First-principles data

vertical CdBr2/In2Se3-oct heterostructure of monolayers / r²SCAN+rVV10 with HSE06 band edges (remark: this method failed a lab check: barrier for holes) / hole barrier from In2Se3-oct into CdBr2 1.01 eV
Si0.5Ge0.40625Sn0.09375–Si1−xGex (x = 0.5) heterointerface on a (110) Si0.5Ge0.40625Sn0.09375 substrate / HSE06 + spin-orbit coupling / electron barrier from Si0.5Ge0.40625Sn0.09375 into Si0.5Ge0.5 0.00605 eV / hole barrier from Si0.5Ge0.40625Sn0.09375 into Si0.5Ge0.5 0.0718 eV / theoretical E_g(Si0.5Ge0.40625Sn0.09375) 0.851 eV / theoretical E_g(Si0.5Ge0.5) 0.928 eV
CdZnTe2(100) [P-4m2] [zincblende (110)]/GaAs(110) [F-43m] junction / r²SCAN+rVV10 / work of separation per unit area 0.467 J m⁻² / d_min (film–substrate) 2.41 Å / interface dipole potential -0.0103 eV
Cu(110) [Fm-3m]/CdSe(110) [F-43m] junction / r²SCAN+rVV10 (remark: this method failed a lab check: work of separation) / work of separation per unit area 1.45 J m⁻²
PtCoO2(0001) [R-3m]/CaZnF4(112) [I4_1/a] junction / r²SCAN+rVV10 (remark: this method failed a lab check: work of separation) / work of separation per unit area 1.88 J m⁻²
CaS(100) [Fm-3m]/La2O2Te(102) [I4/mmm] junction / r²SCAN+rVV10 / work of separation per unit area 0.809 J m⁻² / d_min (film–substrate) 2.32 Å / interface dipole potential 0.344 eV
YbIn(111) [Pm-3m]/MgB9N(0001) [R-3m] Schottky contact / r²SCAN+rVV10 with HSE06 band edges (remark: this method failed a lab check: a barrier's change between two metals on one substrate) / electron barrier height 0.788 eV / hole barrier height 1.57 eV
I222 Ag2BaSnS4(010) on C2/m BiSe2(10-1) / r²SCAN+rVV10 / work of separation per unit area 0.445 J m⁻² / d_min (film–substrate) 2.68 Å / interface dipole potential -0.0326 eV